DFT results

Ge(100)-(2×1), with one Cl on each dimer atom, after adsorbing 18.8 O per nm², 1.28 nm² cell / r2SCAN+rVV10 (remark: a rebuilt layer, which a real surface needn't reach; this method missed its lab check on level shifts) / surface-modification-induced change in vacuum level relative to the electrostatic potential at the slab center: -0.19 eV
reconstructed hydroxylated tetragonal SrTiO$_{3}$(001), SrO-terminated, with OH bridging two Sr and lattice OH, after replacing 3.3 OH per nm² by F, 1.21 nm^2 surface supercell / HSE06//r2SCAN+rVV10 / surface-modification-induced change in vacuum level relative to the electrostatic potential at the slab center: 1.18 eV
2.0 HF nm⁻² on initially bare Si(111) with the (2×2) adatom–rest-atom reconstruction, 1.53 nm^2 surface supercell / r2SCAN+rVV10 (remark: a rebuilt layer, which a real surface needn't reach; this method missed its lab check on level shifts) / surface-modification-induced change in vacuum level relative to the electrostatic potential at the slab center: 0.24 eV
GaN(10$\bar{1}$0) with one OH on each top Ga and one H on each top N, after 6.1 OH per nm² are replaced by Cl, 0.99 nm^2 surface supercell / HSE06//r2SCAN+rVV10 / surface-modification-induced change in vacuum level relative to the electrostatic potential at the slab center: 1.25 eV